{"compound": "gas-phase ion-pair formation e⁻ + 4-FC6H4NH2 → C6H4F⁺ (SMILES Fc1cc[c]cc1) + NH2⁻ + e⁻", "system": "parent molecule: 4-fluoroaniline", "method": "CCSD(T)//ωB97X-D3(BJ)", "remark": "not checked against measurements", "0 K thermochemical threshold energy [eV]": 12.27}
{"compound": "gas-phase dissociative electron attachment e⁻ + BCl3(NCMe) → BCl2(NCMe) + Cl⁻", "system": "NCMe: acetonitrile", "method": "ωB97M-V//ωB97X-D3(BJ)", "remark": "not checked against measurements", "0 K thermochemical threshold energy [eV]": 0.10}
{"compound": "gas-phase dissociative electron attachment e⁻ + Hf(vinyl)(OMe)3 → Hf(OMe)3⁻ + C2H3", "method": "B2GP-PLYP-D3(BJ)//ωB97X-D3(BJ)", "remark": "not checked against measurements", "0 K thermochemical threshold energy [eV]": 3.41}
{"compound": "gas-phase dissociative ionization e⁻ + GeHMeCl2 → GeHMeCl + Cl⁺ + 2 e⁻", "method": "B2GP-PLYP-D3(BJ)//ωB97X-D3(BJ)", "remark": "not checked against measurements", "0 K thermochemical threshold energy [eV]": 17.06}
{"compound": "gas-phase dissociative electron attachment e⁻ + Zr(OMe)4(CO) → Zr(OMe)3(CO)⁻ + OCH3", "method": "ωB97M-V//ωB97X-D3(BJ)", "remark": "not checked against measurements", "0 K thermochemical threshold energy [eV]": 3.59}
{"compound": "gas-phase DEA reaction SnH2(NH2)2 + e⁻ → SnH(NH2)2⁻ + H", "method": "PBE0-D3(BJ)//ωB97X-D3(BJ)", "remark": "not checked against measurements", "0 K thermochemical threshold energy [eV]": 1.14}
{"compound": "gas-phase ion-pair dissociation e⁻ + ZnF2 → ZnF⁺ + F⁻ + e⁻", "method": "PBE0-D3(BJ)//ωB97X-D3(BJ)", "remark": "not checked against measurements", "0 K thermochemical threshold energy [eV]": 11.24}
{"compound": "gas-phase dissociative ionization e⁻ + MoOCl(OEt) → MoO(OEt)⁺ + Cl + 2 e⁻", "method": "CCSD(T)//ωB97X-D3(BJ)", "remark": "not checked against measurements; some of this molecule's thresholds have a large triples correction", "0 K thermochemical threshold energy [eV]": 11.91}
{"compound": "reaction ZnH(CH=CH2)(g) + e⁻ → ZnH⁻(g) + C2H3(g)", "method": "PBE0-D3(BJ)//ωB97X-D3(BJ)", "remark": "not checked against measurements", "0 K thermochemical threshold energy [eV]": 2.55}
{"compound": "gas-phase ion-pair formation e⁻ + tBuNHNH2 → (CH3)3CNNH2⁺ + H⁻ + e⁻", "system": "parent molecule: tert-butylhydrazine", "method": "r2SCAN-D4//ωB97X-D3(BJ)", "remark": "not checked against measurements", "0 K thermochemical threshold energy [eV]": 9.08}
{"compound": "gas-phase dissociative electron attachment e⁻ + SiEt(OMe)3 → Si(OMe)3 + C2H5⁻", "method": "r2SCAN-D4//ωB97X-D3(BJ)", "remark": "not checked against measurements", "0 K thermochemical threshold energy [eV]": 4.02}
{"compound": "electron-attachment-induced cleavage of vapor-phase IrOCl into neutral IrO and the atomic chlorine anion", "method": "PBE0-D3(BJ)//ωB97X-D3(BJ)", "remark": "not checked against measurements; a ground state's spin is unsure", "0 K thermochemical threshold energy [eV]": 0.47}
{"compound": "the gas-phase ion-pair formation e⁻ + RhH(CO)3 → RhH(CO)2⁻ + CO⁺ + e⁻", "method": "PBE0-D3(BJ)//ωB97X-D3(BJ)", "remark": "not checked against measurements", "0 K thermochemical threshold energy [eV]": 14.30}
{"compound": "gas-phase dissociative electron attachment e⁻ + GePhCl3 → GeCl3 + Ph⁻", "method": "PBE0-D3(BJ)//ωB97X-D3(BJ)", "remark": "not checked against measurements", "0 K thermochemical threshold energy [eV]": 2.69}
{"compound": "gas-phase Zn(NCO)⁺ production via e⁻ + Zn(NCO)2 → Zn(NCO)⁺ + NCO + 2e⁻", "method": "B2GP-PLYP-D3(BJ)//ωB97X-D3(BJ)", "remark": "not checked against measurements", "0 K thermochemical threshold energy [eV]": 13.39}
{"compound": "process ZnFBr(g) + e⁻ → ZnBr(g) + F⁺(g) + 2e⁻", "method": "ωB97M-V//ωB97X-D3(BJ)", "remark": "not checked against measurements", "0 K thermochemical threshold energy [eV]": 22.56}